Ba3Ti2O5Br2 (I4/mmm)
functional: r2SCAN+rVV10
formation energy from the elements: -3.02 eV/atom

Ti3FeMg2N6 (P2/m, #10)
functional: r2SCAN
K0: 222 GPa

InZn2LiSeS3 (P2/m, #10)
functional: HSE06
calculated lowest direct bandgap: 2.56 eV

Co5FeHf2B2 (P4/mbm, #127)
functional: r2SCAN
crystal density: 10.71 g/cm^3
signed distance to the hull of all other phases (positive above): 32 meV/atom
E_coh per atom: 5.78 eV/atom
density of states at the Fermi level: 0.30 per eV per atom

GaCo2Sb (C2/m, #12)
functional: r2SCAN
crystal density: 8.73 g/cm^3
signed distance to the hull of all other phases (positive above): 115 meV/atom
E_coh per atom: 3.74 eV/atom
density of states at the Fermi level: 0.45 per eV per atom

V2Ti2O9 (C2/m, #12)
functional: r2SCAN+rVV10
average volume per atom: 12.1 Å³/atom

Ba5Hf3C2O10 (Pmma)
functional: r2SCAN
average volume per atom: 17.0 Å³/atom

MnGeF8 (C2/m, #12)
functional: r2SCAN+rVV10
energy of the lowest non-ferromagnetic order relative to the ferromagnetic state: -1 meV per magnetic atom